harmonic transition-state theory on RPBE//rev-vdW-DF2 predicts that BH3(a) → BH2(a) + H(a) on the Ru(0001) surface with a preadsorbed boron density of 23.6 atoms/nm² (1.02 nm² surface supercell) (remark: the surface itself rearranges; the layer rearranges into a lower form than its reference; the layer has a lower arrangement that the search missed; the saddle has no imaginary mode on a rigid slab; counts from the reactant's rearranged layer; the top may be too high, as its layer is in a higher form than the reactant's; the search may have missed a lower arrangement of the layer) has a log10 of the forward rate constant in s⁻¹ (200 °C) of 10.6, a log10 of the forward rate constant in s⁻¹ (300 °C) of 10.9 and a log10 of the forward rate constant in s⁻¹ (400 °C) of 11.2. harmonic transition-state theory on rev-vdW-DF2 gives the reaction Ru(dmbd)(CO)3* → Ru(CO)3* + dmbd* on Al-terminated RuAl(100) precovered with 1.9 CH3CH(CH2)CH3 per nm² (1.61 nm² cell, dmbd: 2,3-dimethylbutadiene) (remark: this method missed its lab check on clean surfaces' barriers; DFT didn't follow the whole path; may be too fast, as any rise to the separated fragments isn't counted) a log10 of the forward rate constant in s⁻¹ (200 °C) of 8.9, a log10 of the forward rate constant in s⁻¹ (300 °C) of 9.7 and a log10 of the forward rate constant in s⁻¹ (400 °C) of 10.2.